Simulation summary

Task: estimate the WC result for TiPd2Zn (space group I4/mmm, no. 139) (remark: doubtful: the average over energy may be far from the value at the Fermi level itself, and can even change the other way).
Answer: density of states within about 0.4 eV of the Fermi level 0.759 states/eV per atom

Q: What does r²SCAN-L give for VNbMo2O10 (space group P4mm, no. 99)?
A: The density of states within about 0.4 eV of the Fermi level is 0.269 states/eV per atom, the spin polarisation near the Fermi level is -11.34 % and the largest spin moment on one atom is 0.769 μB.

Q: What does HSE give for the hcp Au(11-20) surface (space group P6_3/mmc, no. 194) (4.3 Å thick film) (remark: doubtful)?
A: The work function is 5.2 eV.
Experiment gives Au (Fm-3m) a work function of 5.32 eV.

Task: estimate the PBEsol+DMFT result for a neutral C vacancy (site 1 of 3) in Ti3V3C5N (space group P4/mmm) (48-atom cell).
Answer: largest lasting moment of a d shell in the paramagnet 0.451 μB and largest instantaneous moment of a d shell 1.778 μB

Task: estimate the vdW-DF3-opt2 result for the Sc3RuPd2(101) surface (space group P4/mmm, no. 123) (9.2 Å thick film) (remark: doubtful: it includes the strain energy of another functional's geometry).
Answer: surface energy 2.0 J/m²

Task: estimate the GGA-PBEsol result for L12-ordered AgCu3.
Answer: density of states within about 0.4 eV of the Fermi level 0.308 states/eV per atom

Task: estimate the r²SCAN result for the point defect Mn_{In} in PdIn (space group Pm-3m, no. 221) (site fraction 1/16) (remark: doubtful).
Answer: substitution energy -0.1 eV

Q: What does r²SCAN give for a (11-20) surface slab of Zr3C (thickness: approx. 8 Å)?
A: The density of states within about 0.2 eV of the Fermi level is 0.948 states/eV per atom.

Task: estimate the r²SCAN+rVV10 result for Sc2NiCu6 (space group C2/m, no. 12).
Answer: density of states within about 0.2 eV of the Fermi level 0.377 states/eV per atom

Q: What does r²SCAN+SOC give for the point defect Al_{W} in HfWSi (space group Pnma, no. 62) (site fraction 1/8)?
A: The density of states within about 0.4 eV of the Fermi level is 0.350 states/eV per atom.

Q: What does DFT-LDA give for a neutral Sn vacancy (site 1 of 2) in PbCdSn2Se4 (space group Pm) (32-atom cell, from the pure elements) (remark: doubtful: it includes the strain energy of another functional's geometry)?
A: The defect formation energy is 1.5 eV.

Q: What does r²SCAN give for the neutral point defect V_{Sr} in SrCuCrS3 (space group P2_1/m, no. 11) (supercell of 24 atoms) (remark: doubtful: the moment doesn't fit the electron count, so bands are partly filled on this k-mesh)?
A: The net spin moment of the cell is 10.67 μB and the largest spin moment on one atom is 2.919 μB.